First-principles data

When a vacuum-separated Hf0.5Zr0.5O2 (110) slab containing 8 cation layers and constructed from the monoclinic structure (space group P21/c) (clean slab, biaxial strain ε = +1.5%, Hf planes alternating with Zr planes) is calculated with r2SCAN+rVV10 (remark: not checked against measurements), the in-plane stress along the 5.35 Å cell edge in the bulk crystal at the same strain (tensile positive) is 3.86 GPa, the σ_22 for bulk material strained to match the film (axis 2 in-plane and perpendicular to the 5.35 Å cell edge, tension positive) is 6.14 GPa, the magnitude of the in-plane shear component of the bulk stress tensor at the same strain (x along the 5.35 Å cell vector) is 0.01 GPa, the tensile (+) or compressive (−) surface stress along the cell's 5.35 Å axis is -1.51 N/m, the surface stress f_⊥ (perpendicular to the 5.35 Å cell edge, positive for tension) is 1.48 N/m and the absolute in-plane shear surface stress parallel to the 5.35 Å cell edge is 0.14 N/m.